Calculated properties

[DFT-r2SCAN] CuMg(SeO4)2 (P21/c): elastic constant (C44) = 46.2 GPa, elastic constant (C55) = 43.0 GPa, elastic constant (C66) = 37.9 GPa, elastic constant (C15) = -20.0 GPa, elastic constant (C25) = -5.2 GPa, elastic constant (C35) = -20.2 GPa
[DFT-r2SCAN] thallium barium vanadium oxide (TlBaVO₄) (Pnma): elastic constant (C44) = 5.0 GPa, elastic constant (C55) = 31.0 GPa, elastic constant (C66) = 23.3 GPa